Simulation summary

Within r2SCAN, YbAl2C2 in P-3m1 is found to have a calculated band gap including spin-orbit coupling of 0.00 eV.